Simulation summary

HSE run on ordered In0.5Ga0.5As0.5Sb0.5 (space group No. 115), neutral Cu at an interstitial site, 32-atom supercell finished: calculated HOMO-LUMO energy gap ΔE_HL = 0.000 eV
HISS run on Ba4Mg2AsO5 (space group No. 5), near configuration (remark: doubtful: the moment doesn't fit the electron count, so bands are partly filled on this k-mesh) finished: calculated HOMO-LUMO energy gap ΔE_HL = 0.000 eV, M_tot per cell = 1 Bohr magnetons, largest single-site spin moment (m_max) = 0.312 Bohr magnetons
HISS run on triclinic strontium magnesium molybdenum oxide, O-site P (site 1 of 3), substitution level 1/18 finished: calculated HOMO-LUMO energy gap ΔE_HL = 1.694 eV, M_tot per cell = 1 Bohr magnetons, largest single-site spin moment (m_max) = 0.497 Bohr magnetons
r²SCAN run on KAuTe (space group No. 194), Te-site Cl, substitution level 1/8 finished: calculated HOMO-LUMO energy gap ΔE_HL = 0.000 eV
r²SCAN run on stannite-type Cu2ZnGeTe4, Zn-site Hf, substitution level 1/4 finished: calculated HOMO-LUMO energy gap ΔE_HL = 0.000 eV
GGA-PBEsol run on ZrSnS3Se (space group No. 44), neutral vacant Se site, 24-atom supercell finished: calculated HOMO-LUMO energy gap ΔE_HL = 0.000 eV
mBEEF run on La7Rh3 (space group No. 186), Rh-site Ir, substitution level 1/12 finished: calculated HOMO-LUMO energy gap ΔE_HL = 0.000 eV
HSEsol run on BiTe2Br4 (space group No. 2), Te-site I (site 2 of 2), substitution level 1/8 finished: calculated HOMO-LUMO energy gap ΔE_HL = 0.720 eV, M_tot per cell = 1 Bohr magnetons, largest single-site spin moment (m_max) = 0.284 Bohr magnetons
MS-PBEl run on zinc indium selenide, Zn-site Ga in a sheet, substitution level 1/4 finished: calculated HOMO-LUMO energy gap ΔE_HL = 0.000 eV
BEEF-vdW run on In5GaN6 (space group No. 146), N-site P (site 4 of 4), substitution level 1/12 finished: calculated HOMO-LUMO energy gap ΔE_HL = 0.000 eV
DFT-LDA run on In7GaAs5Sb3 (space group Pm), Ge substituting for As (site 4 of 5), 1 in 10 finished: calculated HOMO-LUMO energy gap ΔE_HL = 0.000 eV
HSE run on epsilon-indium(II) selenide, Se-site Cl (site 1 of 2), substitution level 1/16 finished: calculated HOMO-LUMO energy gap ΔE_HL = 0.000 eV